First-principles data

When tetragonal BaSr2PbSb2O (space group #107) is calculated with PBEsol (remark: doubtful: the cell and its end members may not have kept one structure), the BaSr3Sb2O–BaPb3Sb2O mixing energy (I4mm endmembers as reference) is -37.29 meV/atom.

We ran PBEsol on BaSrPb2Sb2O (space group Imm2) (remark: doubtful: the cell and its end members may not have kept one structure) and found that its BaSr3Sb2O–BaPb3Sb2O mixing energy (I4mm endmembers as reference) is -40.15 meV/atom.